DFT results

formula	system	theory	remark	VBM relative to the vacuum level above [eV]	E_CBM − E_vac (top side) [eV]
film of 4 WSe2 monolayers stacked AbA, BcB, CaC, AcA from bottom to top	sites lettered from the bottom, anions in capitals	rev-vdW-DF2	not checked against measurements	-5.128	-4.046